[r2SCAN+rVV10] one Pd atom on free-standing graphene with a single C vacancy whose 3 rim atoms are replaced by N, at the transition state for passing through (remark: the spin state depends on the k-mesh): atomic moment of palladium by Hirshfeld analysis = 0.13 μB, total magnetic moment = 1 μB